DFT results

the gas-phase dissociation AlF3⁻ → AlF2⁻ + F by ωB97M-V//ωB97X-D3(BJ) (remark: not checked against measurements) -> D(0 K) 5.40 eV
the gas-phase dissociation RhCp(CO)2⁺ → RhCp(CO) + CO⁺ by ωB97M-V//ωB97X-D3(BJ) (remark: not checked against measurements; a ground state's spin is unsure) -> D(0 K) 9.06 eV
TeOF$_{4}$⁻(g) → TeOF$_{3}$⁻(g) + F(g) by ωB97M-V//ωB97X-D3(BJ) (remark: not checked against measurements) -> D(0 K) 2.19 eV
unimolecular decomposition of the isolated W(CO)$_{4}$(N$_{2}$) cation to W(CO)$_{4}$ + N$_{2}$⁺ by ωB97M-V//ωB97X-D3(BJ) (remark: not checked against measurements; far from the other functionals) -> D(0 K) 9.21 eV
gas-phase fragmentation [Rh(SiH$_{3}$)(CO)$_{3}$]⁺ → [Rh(SiH$_{3}$)(CO)$_{2}$]⁺ + CO by ωB97M-V//ωB97X-D3(BJ) (remark: not checked against measurements; far from the other functionals) -> D(0 K) 0.91 eV
the gas-phase dissociation SnCl4(py)⁻ → SnCl4⁻ + pyridine, py: pyridine by ωB97M-V//ωB97X-D3(BJ) (remark: not checked against measurements) -> D(0 K) 0.28 eV
gas-phase fragmentation [Rh(CO)(NH$_{3}$)]⁺ → [Rh(CO)]⁺ + NH$_{3}$ by ωB97M-V//ωB97X-D3(BJ) (remark: not checked against measurements; unsure, as CCSD(T) disagrees; a ground state's spin is unsure) -> D(0 K) 2.16 eV
gas-phase dissociation Hacac⁺ → acac⁺ (rearranged) + H, parent molecule: acetylacetone (enol), acac: the neutral radical of the acetylacetonato ligand by ωB97M-V//ωB97X-D3(BJ) (remark: not checked against measurements) -> D(0 K) 3.65 eV
the gas-phase dissociation SiOCl(OH)⁻ → SiO(OH)⁻ + Cl by ωB97M-V//ωB97X-D3(BJ) (remark: not checked against measurements) -> D(0 K) 3.06 eV
gas-phase dissociation ZrCp(OH)3⁻ → Zr(OH)3⁻ + Cp by ωB97M-V//ωB97X-D3(BJ) (remark: not checked against measurements; the ion is at best metastable) -> D(0 K) 3.25 eV
gas-phase dissociation SnCpMe3⁻ (rearranged) → SnCpMe2⁻ (rearranged) + CH3 by ωB97M-V//ωB97X-D3(BJ) (remark: not checked against measurements) -> D(0 K) 0.85 eV
the gas-phase dissociation CoHF⁻ → CoH⁻ + F by ωB97M-V//ωB97X-D3(BJ) (remark: not checked against measurements; a ground state's spin is unsure) -> D(0 K) 6.06 eV
the gas-phase dissociation GaCl2(NMe2)⁺ → GaCl2 + NMe2⁺ by ωB97M-V//ωB97X-D3(BJ) (remark: not checked against measurements; a ground state's spin is unsure; the ion is taken intact, though it has a lower isomer) -> D(0 K) 3.59 eV
gas-phase C6H6 elimination from Mo(C6H6)(CO)3⁻ yielding Mo(CO)3⁻ by ωB97M-V//ωB97X-D3(BJ) (remark: not checked against measurements) -> D(0 K) 1.81 eV
gas-phase dissociation Hf(MeCp)2Me(OMe)⁺ → Hf(MeCp)2(OMe)⁺ + CH3 by ωB97M-V//ωB97X-D3(BJ) (remark: not checked against measurements) -> D(0 K) 0.59 eV
gas-phase dissociation Mo(EtCp)(CO)2(NO)⁻ → Mo(CO)2(NO)⁻ + EtCp by ωB97M-V//ωB97X-D3(BJ) (remark: not checked against measurements) -> D(0 K) 4.38 eV